With ωB97M-V/SMD//B3LYP-D4, we obtain for the aqueous oxidation of the Si-Si bond of SiF3-SiH2SiH3 (a cluster model of silicon) by H2O2 (3 further explicit waters, etchant at 1 mol/L, multistep oxidation) (remark: this method missed its lab check) an electronic energy of the reactant complex relative to the separated reactants of -29.0 kJ/mol, an electronic energy of the first transition state relative to the separated reactants (Si-O forms) of -26.3 kJ/mol, an electronic energy of the first intermediate relative to the separated reactants (adduct) of -29.7 kJ/mol, an electronic energy of the second transition state relative to the separated reactants (H transfer) of -24.5 kJ/mol, an electronic energy of the second intermediate relative to the separated reactants (adduct) of -30.1 kJ/mol and an electronic energy of the third transition state relative to the separated reactants (Si-O forms, Si-Si breaks, O-O breaks and H transfer) of 2.8 kJ/mol.
With RPBE on rescaled r2SCAN geometries, we obtain for (111) cleavage through a layer of substitutional Mo on Ir sites in Ir (iridium) in Fm-3m (Mo areal density 3.91 nm⁻², i.e. 1 per 4 in-plane primitive cells, uncharged cell, interlayer spacing 2.22 Å at the cut) (remark: the same calculation in r2SCAN missed its lab check) a change in the relaxed work of separation per Mo atom (its segregation energy from the crystal to the new surface, negative if it embrittles) of 0.41 eV and a relative change in the relaxed work of separation (from the pure crystal's) of 6.0 %.
Calculations on zinc blende ZnO with Li on 16.7% of the cation sites and In on 16.7% of the cation sites (stress-free, one quasi-random Zn32Li8In8O48 cell) with r2SCAN+rVV10 yield an effective coordination number of Zn of 3.9, a mean bond length of Zn of 1.965 Å, an effective coordination number of In of 4.0, a mean bond length of In of 2.059 Å, an effective coordination number of Li of 3.9 and a mean bond length of Li of 1.961 Å.
Calculations on the etch step *RuO2 + *F → RuO2F(g) (the Ru is an adatom, and takes F from the terrace) on Ru(10-10) with 9.8 F per nm² on its terrace (0.92 nm² cell) with RPBE//r2SCAN+rVV10 (remark: not checked against measurements; its electronic state is in doubt; r2SCAN+rVV10's magnetism here may be an artefact) yield an activation barrier of 0.04 eV and a reverse barrier (from the adsorbed products) of 0.05 eV.
With binary-encounter-Bethe (BEB) theory on G0W0 levels//ωB97X-D3(BJ), we obtain for gaseous Si(CH2tBu)Cl3 (name: trichloro(neopentyl)silane) (remark: not checked against measurements) a total electron-impact ionization cross section at 100 eV of 26.1 Å², a total electron-impact ionization cross section at 200 eV of 20.2 Å², a total electron-impact ionization cross section at 500 eV of 11.6 Å² and a total electron-impact ionization cross section at 1000 eV of 6.99 Å².
With DD-PBE0 on HSE06 geometries, we obtain for Cr on Ga's site in zinc-blende GaP in F-43m (charge -2, spin 5/2, about Td symmetry, nucleus: Ga with 4 P at 2.35 to 2.36 Å, 7.72 Å from the atom with the most spin, mean of 12 alike) (remark: the isotropic part lacks core polarization) an isotropic ⁶⁹Ga hyperfine coupling a of 3.49 MHz and an axial ⁶⁹Ga hyperfine coupling b (A∥ = a + 2b) of 0.12 MHz.
With r2SCAN on r2SCAN+rVV10 geometries, we obtain for a surface W atom (bonded to H and 10 W, and to C of the adsorbate; level with the adsorbate-free surface's top heavy atom; one of 2 alike) beside intact adsorbed C2H4 on clean W(110) (surface concentration Γ = 0.88 nm⁻²) a Bader charge of W (ground state) of 0.14 e, a Bader charge of W (with the core hole, counting its charge) of -0.43 e and a range of the initial-state W 4f7/2 shifts over the like atoms (highest less lowest) of 0.08 eV.
Calculations on cubic BN (F-43m) doped with Be on 3.12% of the B sites (2.7×10²¹ cm⁻³) (neutral dopants on a regular lattice, r2SCAN cell of the dopant-free crystal, SOC off) with TASK on r2SCAN geometries (remark: not checked against measurements) yield a shift of the valence band edge on doping (aligned at the host's cores) of 0.136 eV, a spectral weight kept by the valence band edge of 96 %, a share of the valence band edge on Be of 1.5 %, a shift of the conduction band edge on doping (aligned at the host's cores) of 0.120 eV, a spectral weight kept by the conduction band edge of 99 % and a share of the conduction band edge on Be of 1.2 %.
Calculations on a Zn atom (neighbours O at 1.94, 1.98 and 2.16 Å; H at 1.60 Å; nearest metal Zn at 2.86 Å; 1.6 Å from the defect) at an O vacancy with one H 2.8 Å away (charge -1; as H on metal; the missing O was bonded to 2 Ga and 2 Zn; the metals nearest to the vacant site are Ga at 1.5 Å, Ga at 1.6 Å, Zn at 2.5 Å, Zn at 2.8 Å and Ga at 3.6 Å) in amorphous InGaZnO4 of low density (5.24 g/cm³) with HSE06 ΔSCF on r2SCAN geometries (remark: not checked against measurements; a learned potential made the glass; metals trap two of the electrons, and in HSE06 such forms are almost never as stable as charge +1; without the cell's charged background, about 0.2 eV higher per unit of positive charge) yield a core-level Zn 2p binding-energy shift (relative to its element's mean in the defect-free film) of -0.58 eV.
With PBEsol, we obtain for nickel hopping between interstitial positions in anatase titanium dioxide (path: the lowest for long-range travel, charge +2) (remark: a rival form or path lies close; the supercell may bias an open shell's anisotropy; not checked against measurements) a lowest principal value of the saddle's elastic dipole less the ground state's orientation average (positive if it expands the crystal) of -5.5 eV, a middle principal value of the saddle's elastic dipole less the ground state's orientation average (positive if it expands the crystal) of 0.7 eV and a highest principal value of the saddle's elastic dipole less the ground state's orientation average (positive if it expands the crystal) of 5.1 eV.
With HSE06 on r2SCAN+rVV10 geometries, we obtain for cerium-doped Hf0.5Zr0.5O2 in the polar Pca2_1 phase, Ce on 12.5% of cation sites ((111) film, +2% biaxial strain, Hf14Zr14Ce4O64 SQS cell, homogeneous polarization switching with polar and spacer layers interchanged) (remark: not checked against measurements; the band's highest image may be no saddle; may be too low, as this method's own top may lie elsewhere; another path to the same state is lower) a switching barrier of 28.2 meV per formula unit.
Calculations on a silicon antisite on the nitrogen site paired with silicon-site magnesium in β-silicon nitride in P6_3/m (charge 0, spin 1/2, on the N site with 3 Si at a mean 1.73 Å, about Cs symmetry, nucleus: N with 3 Si at 1.75 to 1.87 Å and 1 Mg at 2.18 Å, 3.17 Å from the atom with the most spin) with HSE06 yield a principal ¹⁴N hyperfine value (smallest in size) of 5.60 MHz, a principal ¹⁴N hyperfine value (middle in size) of 5.66 MHz, a principal ¹⁴N hyperfine value (largest in size) of 7.35 MHz and a core-polarization part of the isotropic ¹⁴N hyperfine coupling of -0.33 MHz.